Computed values

When AlFe$_{12}$Ir$_{2}$Sn (space group P2/m) is calculated with TM, the calculated band gap E$_{g}$ is 0.00 eV.

We ran DFT-r2SCAN on the (11-20) surface of Sc4HfAl2 (space group R-3m) (9.6 Å film) and found that its surface energy per unit area is 1.38 J m-2.

When Pt substituting for Ni in O1-NiO2 (space group P-3m1) (1 in 9) is calculated with HSE06+D3(BJ), the calculated widest band gap in the vicinity of the Fermi level is 2.148 eV and the calculated E$_{LUMO}$ − E$_{HOMO}$ is 2.148 eV.

When the (110) surface of K2Li2SnTe4 (space group Fmm2) (13.0 Å film) is calculated with DFT (LDA), the calculated band gap E$_{g}$ is 1.19 eV.